Task: estimate the DFT-LDA result for the Al_{Mg} defect in MgZn2O3 (C222_1, no. 20) (1 in 8) (remark: doubtful: it includes the strain energy of another functional's geometry).
Answer: substitution energy E_sub -1.0 eV

Q: What does rSCAN give for BeZn2Hg2Te5 (P1, no. 1)?
A: The calculated E_g is 1.1 eV.

Q: What does DFT (PBEsol) give for the neutral V_{Sn} defect in Pd4NiCuSn2 (Pmmm, no. 47) (32-atom cell) (remark: doubtful: the average over energy may be far from the value at the Fermi level itself, and can even change the other way)?
A: The electronic density of states near the Fermi level (within about 0.4 eV) is 0.468 states/eV per atom.

Task: estimate the DFT (PBEsol) result for the neutral Ta_{V} defect (site 3 of 4) in HfTa3V8 (P3m1, no. 156) (36-atom cell).
Answer: electronic density of states near the Fermi level (within about 0.4 eV) 1.113 states/eV per atom

Q: What does DFT-LDA give for Pb2RuBiO6 (001) (P2_1/c, no. 14) (4.2 Å film) (remark: not the ground state; doubtful)?
A: The vacuum work function is 4.3 eV.

Q: What does DFT (PBEsol) give for Ba2HgSb2 (100) (Cmc2_1, no. 36) (7.3 Å film)?
A: The calculated E_g is 0.6 eV.

Q: What does DFT (PBEsol) give for Cd4HgZn3Se8 (P3m1)?
A: The calculated occupied-unoccupied gap is 0.156 eV.

Task: estimate the HSE12 result for RhPt5 (100) (Cmmm, no. 65) (3.9 Å film) (remark: doubtful: it includes the strain energy of another functional's geometry).
Answer: surface energy σ 2.1 J m⁻²